Computed values

Compound, Space group, Case, lab value, Method, Remark, Result
tetragonal VCuAg2Te4, No. 111, -, -, GGA-PBEsol, -, cell volume per atom 28 Å³/atom
tetragonal MnCrTa2, No. 123, -, -, GGA-PBEsol, -, lowest optical-branch frequency at the BZ center (negative for an imaginary mode) 99.43 cm-1
Cu2Sn, P4/nmm, -, -, AM05, -, cell volume per atom 15 Å³/atom
orthorhombic NbV3C2N2, No. 25, -, -, PET-OMat-S (machine-learned potential), without LO-TO splitting, highest phonon wavenumber at q = 0 (without LO–TO splitting) 636 cm-1
tetragonal AlFeMnMo, No. 99, -, -, HSE, -, Debye temperature from elastic constants 638.8 K
AlRh2Si, P4/mmm, -, -, GGA-PBEsol, -, cell volume per atom 13 Å³/atom
trigonal Ga3InP2Sb2, No. 156, +3% biaxial strain in the (0001) plane, -, r²SCAN, -, cell volume per atom 27 Å³/atom
tetragonal Mg2GeO4, No. 122, -, "Mg2GeO4 (olivine, Pnma): bulk modulus 122.6 GPa (298 K)", SevenNet-0 (machine-learned potential), -, incompressibility 91 GPa
tetragonal CuNa2RbO2, No. 107, -, -, HSE, -, computed band gap 3.3 eV
Ag2ZnSnS3Se, Cm, -, -, vdW-DF3-opt1, -, cell volume per atom 23 Å³/atom
orthorhombic Ni4YGe, No. 65, -, -, HSE, -, density of states N(E) averaged over approximately E_F ± 0.2 eV 0.425 states/eV per atom; G_H 67.31 GPa; VRH-averaged elastic modulus E 176.2 GPa; Poisson's ratio ν_H in the Hill approximation 0.309; longitudinal wave velocity of the polycrystalline aggregate 5.530 km/s; aggregate shear-wave velocity V_S 2.906 km/s
tetragonal ZnMgO2, No. 123, +1.5% uniaxial strain along [110], -, HSE06+BSE, -, refractive index at 589 nm including excitonic effects 2.040